Calculated properties

- P6₃/mmc BN(0001) on a Pn3̄m SiC₂N₄(111) substrate: r2SCAN+rVV10 shortest distance across 1.55 Å
- Fm3̄m Cu(110) on a P3₁21 GeO₂(101̄1) substrate: r2SCAN+rVV10 shortest distance across 2.02 Å, interface dipole -0.868 eV